DFT results

With r²SCAN, we obtain for HfWTi₂O₈ (#6) (uniaxially strained by -1.5% along [100]) a density of states within about 0.4 eV of the Fermi energy of 0.471 states/eV per atom, a strain energy of 1.167 meV/atom and an applied uniaxial stress (σ > 0 for tension) of -2.021 GPa. With RPBE, we obtain for NiPd (#123) (P4/mmm atomic arrangement with 22% mixed pairs) a density of states within about 0.4 eV of the Fermi energy of 1.442 states/eV per atom, a spin polarization near the Fermi level of -47.81 % and a maximum site-projected spin moment of 0.759 μB. With rev-vdW-DF2, we obtain for NbMo₂ReS₈ (#156) (biaxial ε_∥ = +1.5%, (0001) plane) a density of states within about 0.4 eV of the Fermi energy of 0.393 states/eV per atom, a spin polarization near the Fermi level of 5.74 %, a strain energy of 5.413 meV/atom and an average in-plane stress (σ_xx + σ_yy)/2 (tensile > 0) of 3.364 GPa. With r²SCAN, we obtain for W3SnSe8 (Pmm2) a density of states within about 0.4 eV of the Fermi energy of 0.218 states/eV per atom.